N2 adsorbed on amorphous InGaZnO4 with 6.9 OH per nm², coverage 0.86 per nm², intact by r2SCAN+rVV10 (remark: one small patch, and a learned potential made the glass; the surface is metastable, as it has a lower form) -> net Bader charge of the adsorbate 0.00 e, change in vacuum level on adsorption -0.02 eV
a shorted capacitor of wurtzite ZnO (0001) between O-ended RuO2(101) electrodes, 8 cation planes thick, rutile RuO2 strained to fit the film, abrupt single-domain model, at the interface that the polarization points toward by r2SCAN+rVV10 (remark: not checked against measurements) -> interplanar distance from the film's interfacial cation layer to the nearest electrode plane 1.74 Å, first-layer buckling of the electrode 0.18 Å, net Bader charge on the half of the electrode adjacent to the interface -3.00 e/nm², avg. Bader charge, outermost film O -1.26 e, maximum height of the film's O atoms above its outermost cation plane -0.46 Å
CHC(O)CC(C)O adsorbed on the Mo(321) surface by RPBE//rev-vdW-DF2 (remark: the same calculation in rev-vdW-DF2 missed its lab check) -> formation energy (gas-phase references: CH$_4$, H$_2$O, H$_2$) 6.13 eV
Ti on the Ni site at the (110) twin boundary in MnP-type NiSi, solute coverage of 1.47 nm⁻² by RPBE (remark: not checked against measurements) -> segregation energy from the same sort of site in bulk NiSi (negative if bound) at the most stable site -0.66 eV
SiH$_3$F adsorbed on the W(110) surface by RPBE//rev-vdW-DF2 (remark: the same calculation in rev-vdW-DF2 missed its lab check on binding energies) -> ΔG$_{ads}$ (harmonic approximation, 200 °C, 10 Pa) -0.93 eV, ΔG$_{ads}$ (harmonic approximation, 300 °C, 10 Pa) -0.68 eV, ΔG$_{ads}$ (harmonic approximation, 400 °C, 10 Pa) -0.42 eV
TiF$_4$ on the bare (001) surface of TiSi$_2$ in the C54 structure, molecularly adsorbed at 0.64 per nm² by rev-vdW-DF2 (remark: not checked against measurements; the thin slab distorts; the surface is metastable, as it has a lower form) -> adsorption energy, negative when adsorption is favourable -2.45 eV
the product complex of the gas-phase reaction Ru(C2H5)Cp(CO)2 + SiH(NH2)3 → RuH(C2H5)(CO)2 + Si(NH2)3(cyclo[CHCHCHCHCH]), singlet; second reactant: a molecular model of a hydride on nitride; surface modeled: silicon nitride by ωB97X-D3(BJ) -> entropy difference ΔS vs. free reactants (298 K, 1 bar) -180.9 J/(mol K), Ru···N separation in the additional bonding contact between the reactants 2.26 Å, Ru-N Mayer bond order (extra bond between the reactants) 0.33, Hirshfeld fragment charge (first reactant) -0.15 e
NbN in P$\bar{6}$m2, #187, vacancy-mediated W diffusion, substitutional on the Nb site, paired with a Nb vacancy, chemical potentials limited by the elemental phases or spontaneous vacancy formation, competing compounds neglected by optB86b-vdW on r2SCAN geometries (remark: the same calculation in r2SCAN missed its lab check; diffusion in real samples may be far faster) -> E$_a$ for diffusion, equilibrium c$_v$, Nb-rich 6.83 eV, E$_a$ for diffusion, equilibrium c$_v$, N-rich 4.16 eV
the gas-phase reaction Al(C2H5)Br2 → Al(C2H5)Br + Br by PBE0-D3(BJ) (remark: not checked against measurements) -> ΔH_298K of reaction 412.8 kJ/mol, entropy change of the reaction at 298 K and 1 bar 147 J/(mol K)
clean monoclinic ZrO$_2$($\bar{1}$11) substrate after NH adsorption, molecularly adsorbed at 0.75 per nm² by r2SCAN+rVV10 -> shortest N-Zr bond length between adsorbate and surface 2.28 Å, shortest N-O bond length between adsorbate and surface 1.48 Å, largest N-H bond length change upon adsorption -0.022 Å
amorphous Si$_{36}$N$_{22}$C$_{28}$H$_{54}$ (SiCN:H, [H] = 39 at.%), reaction Si-CH3 + H2O → Si-OH + CH4 of one molecule with one Si-CH3 bond, at one 1.85 Å bond picked for a low product, with the attacked Si bonded to 2 N and 2 C, and the leaving C to 3 H and 1 Si at angles of 108°, 110° and 114° to the bond, at the transition state by r2SCAN+rVV10 (remark: the glass is a bond-switching model) -> Bader charge on Si at the site of attack 2.99 e, atoms-in-molecules (AIM) net charge of the leaving carbon -0.57 e, Bader charge of the oxygen from the molecule -1.35 e, net atomic charge of the transferred H from Bader analysis 0.50 e
alpha-Ga2O3 in R-3c, Fe on Ga's site by DD-RSH-CAM (remark: a charge may not be stable; this method missed its lab check on levels) -> 0–0 transition energy for electron capture starting from charge state +1 4.63 eV, reorganization energy for electron capture by the q = +1 defect 1.54 eV, mean phonon energy E$_{ph}$ for capture of an electron by the +1 charge state 52 meV, lower bound to the Huang-Rhys S factor for electron capture at a centre in charge state +1 29.7, classical electron capture barrier ΔE$_b$ (initial charge +1) 1.56 eV, luminescence band maximum for radiative capture of an electron by the defect with charge +1 3.10 eV
amorphous In-Ga-Zn-O (In:Ga:Zn = 2:2:1), In atom (bonded to 6 O at 2.08 to 2.26 Å), defect-free, melt-quenched sample 2 by DFT (r2SCAN) (remark: such values missed their lab check, which had only other elements; a learned potential made the glass) -> ¹¹⁵In quadrupolar coupling constant C_Q -243 MHz, electric-field-gradient (EFG) asymmetry η 0.84
a-SiO$_2$ (4.1 Si-CH$_3$/nm²), inhibitor layer of aniline (bound by aniline → C6H6N* + H*, opening a bond of the surface), surface cell area 1.45 nm², 0.7 molecules nm⁻² by r2SCAN+rVV10 (remark: one patch of a glass that a learned potential made; sensitive to the site; the slab may have a lower form; this layer may not form) -> energy of the highest occupied electronic state of the slab with respect to the vacuum level -5.26 eV, E$_{CBM}$ − E$_{vac}$ of the slab -1.25 eV
amorphous In-Ga-Zn-O (In:Ga:Zn = 2:1:3), Zn atom (bonded to 4 O and 1 H; to 5 O without the defect; 1.80 Å from the defect) at an O vacancy holding one H (charge -1; as H on metal; the missing O was bonded to 1 In and 2 Zn; nearest metals Zn at 1.9 Å, Zn at 2.2 Å, In at 2.4 Å, In at 2.8 Å and Zn at 3.1 Å) by DFT (r2SCAN) (remark: such values missed their lab check; a learned potential made the glass; it may ionize in a larger cell; metals trap two of the electrons, and in HSE06 such forms are almost never as stable as charge +1) -> ⁶⁷Zn NQCC (C_Q) -21.5 MHz, electric-field-gradient (EFG) asymmetry η 0.75
gaseous Co(acac)(cod), acac: acetylacetonato, cod: 1,5-cyclooctadiene by PBE0-D3(BJ) (remark: a ground state's spin is unsure) -> relative energy of the singlet state with respect to the triplet 16.1 kJ/mol
gaseous Si(SiH3)Cl, name: chloro(silyl)silicon by B2GP-PLYP-D3(BJ)//ωB97X-D3(BJ) -> first vertical ionization energy 8.47 eV, adiabatic ionization energy 8.04 eV
bare (10$\bar{1}$0) face of hexagonal wurtzite ZnO, reaction Zn* + TaCl5(g) → [1 Ta in Zn's place, with 3 Cl adsorbed]* + ZnCl2(g) at a top Zn atom (originally bonded to 3 O), 1.34 nm² surface cell by HSE06-D3(BJ)//r2SCAN+rVV10 (remark: not checked against measurements) -> reaction energy of the conversion -4.37 eV
tetragonal (P42/nmc) phase of ZrO$_2$ with cation-site Ta on 3.12% of cation sites and anion-site N on 1.56% of anion sites, fully relaxed Zr$_{31}$TaO$_{63}$N supercell, one special quasi-random structure by r2SCAN+rVV10 (remark: not checked against measurements) -> Hill bulk modulus, B$_H$ 188 GPa, arithmetic mean of the Voigt and Reuss shear moduli 71 GPa
amorphous In-Ga-O with In:Ga = 3:1, In atom (bonded to 5 O; 2.50 Å from the defect) at interstitial H (charge +1; as a hydroxyl; nearest metals In at 2.5 Å, In at 2.7 Å, In at 2.7 Å, Ga at 2.8 Å and Ga at 2.9 Å) by HSE06 on r2SCAN geometries (remark: such values missed their lab check, which had only other elements; a learned potential made the glass; includes a lasting rearrangement of the glass) -> ¹¹⁵In quadrupolar coupling constant C_Q -287 MHz
ZnO (P63mc) with Sr on 6.25% of the Zn sites (2.6×10²¹ cm⁻³), periodic array of neutral dopants, at the undoped r2SCAN lattice, no spin-orbit coupling by HSE06 on r2SCAN geometries (remark: not checked against measurements) -> number of delocalized host-band carriers per dopant atom 0.00, theoretical band gap of the pristine host 2.514 eV, theoretical occupied–unoccupied gap of the doped cell on the sampled k-grid 2.615 eV
GB diffusion of S in the Σ5 (310)[001] symmetric tilt GB of fcc Ag by RPBE (remark: the same calculation in r2SCAN missed its lab check; may depend on the cell's width) -> E$_m$ of the S interstitial/interstitialcy along [1$\bar{3}$0] 0.62 eV
gaseous MnBr(CO)4, name: bromotetracarbonylmanganese by binary-encounter-Bethe (BEB) theory on Hartree-Fock orbitals with an ωB97M-V threshold (remark: not checked against measurements; its ionization threshold is unsure; Hartree-Fock's electronic state may differ from DFT's) -> total electron-impact ionization cross section at 10 eV 0.185 Å², total electron-impact ionization cross section at 12 eV 0.856 Å², total electron-impact ionization cross section at 15 eV 2.21 Å², total electron-impact ionization cross section at 20 eV 4.52 Å², total electron-impact ionization cross section at 30 eV 9.49 Å², total electron-impact ionization cross section at 50 eV 14.4 Å²
amorphous In2O3, O atom (bonded to 4 In; 3.38 Å from the defect) at an O vacancy holding two H (charge +2; as one H on metal and a hydroxyl; the missing O was bonded to 4 In; nearest metals In at 2.0 Å, In at 2.3 Å, In at 2.4 Å, In at 3.0 Å and In at 3.7 Å) by DFT (r2SCAN) (remark: such values missed their lab check; a learned potential made the glass) -> C_Q(¹⁷O) 2.17 MHz, electric-field-gradient (EFG) asymmetry η 0.54
gas-phase reaction MoOF4 + Si(OH)2(OSiH3)2 → MoO(OSi(OH)(OSiH3)2)F3 + HF, second reactant: a molecular model of a geminal silanol; surface modeled: silica by ωB97X-D3(BJ) (remark: the new group bends back onto the metal, which a surface may not allow) -> reaction entropy ΔS$_r$ (298 K, 1 bar) -50.2 J/(mol K), ΔZPVE from reactants to products -3.5 kJ/mol
gaseous Au(PMe3), name: (trimethylphosphine)gold by B2GP-PLYP-D3(BJ)//ωB97X-D3(BJ) (remark: not checked against measurements) -> first vertical ionization energy 5.77 eV, adiabatic ionization energy 5.55 eV, adiabatic electron affinity for forming the anion as weakly bound fragments 1.15 eV, negative-ion vertical detachment energy (ion made up of loosely held fragments) 2.41 eV
single-layer α-In$_2$Se$_3$, ε$_{xx}$ = ε$_{yy}$ = +4%, geometry optimized from a polar structure, bottom metal CN = 4, top metal CN = 6 by DFT (PBEsol) (remark: not checked against measurements) -> valence band edge referenced to the upper vacuum level -6.515 eV, E$_{CBM}$ − E$_{vac}$ (top side) -5.881 eV
gaseous CuCl⁻, doublet, anion of: copper monochloride by ωB97X-D3(BJ) -> Hirshfeld charge of the copper atom -0.41 e, Hirshfeld charge of the chlorine atom -0.59 e, unpaired spin population on copper from Hirshfeld analysis 0.94, unpaired spin population on chlorine from Hirshfeld analysis 0.07
bare Co(0001), surface Co atom (bonded to H and 9 Co; level with the adsorbate-free surface's top heavy atom; one of 2 alike) beside reacted BuSH (split into C4H9S (on Co) and H (on Co)), coverage 1.19 per nm² by RPBE ΔSCF on r2SCAN+rVV10 geometries (remark: its lab check passed, but had no case like this; its calibration, in a metal, may not carry over; other products may be lower; about the mean of a spin-split line) -> binding energy E$_b$ of the cobalt 2p3/2 level with respect to the Fermi energy after calibration to one experimental line 778.19 eV
yttrium-doped monoclinic HfO$_2$ (P21/c) with a dopant cation fraction of 6.25%, compensating oxygen vacancies at a site fraction of 1.56% and the dopants filling neighboring cation planes one by one along the polar phase's c direction, relaxed lattice, Hf$_{30}$Y$_2$O$_{63}$ simulation cell by r2SCAN+rVV10 -> average transverse effective charge Z*$_T$ of Y 3.91 e, average transverse effective charge Z*$_T$ of Hf 5.10 e, average transverse effective charge Z*$_T$ of O -2.55 e
amorphous In-Zn oxide (In:Zn = 1:2), Zn atom (neighbours O at 1.85, 1.98 and 2.03 Å; H at 1.69 Å; nearest metal Zn at 2.83 Å; 1.69 Å from the defect) at an O vacancy holding two H (charge +2; as one H on metal and a hydroxyl; the missing O was bonded to 2 In and 2 Zn; nearest metals Zn at 2.0 Å, In at 2.1 Å, In at 2.6 Å, Zn at 3.0 Å and Zn at 3.0 Å) by DFT (r2SCAN) (remark: such values missed their lab check; a learned potential made the glass) -> ⁶⁷Zn NQCC (C_Q) -20.7 MHz, electric-field-gradient (EFG) asymmetry η 0.77
pair of neutral B and Br atoms in vacuum, lowest state found, head-on (180° c.m. scattering), c.m. energies by scalar-relativistic Hartree-Fock (remark: not checked against measurements) -> minimum interatomic separation R$_{min}$ in a collision at 1000 eV 0.3596 Å, minimum interatomic separation R$_{min}$ in a collision at 3000 eV 0.2144 Å